DFT results

crystal  space group  system  theory  result  expt.
rhombohedral InNaSe₂  R3̄m, #166  -  BLYP  energy of formation -0.81 eV/atom  -
zircon-type ZrSiO₄  -  on the r2SCAN structure  an optimally tuned hybrid with spin-orbit coupling  theoretical band gap 7.58 eV  band gap 6.5 eV (body-centred tetragonal, approximate experimental value)
half-Heusler CoHfSb  -  -  rVV10  theoretical band gap 1.12 eV  -
orthorhombic SiS₂  -  on the r2SCAN+rVV10 structure  AFQMC  cohesive energy 4.37 eV per atom  cohesive energy 4.21 eV per atom (heats of formation)